RPBE on r2SCAN geometries predicts that Mo substituting for Cu in amorphous Cu$_{50}$Ta$_{50}$ (site average) (remark: not checked against measurements; a learned potential made the glass; only 1 site gave a value; sites were chosen for an easy hop of the host's atom) has an E$_m$ (hop into adjacent Cu vacancy) of 0.95 eV.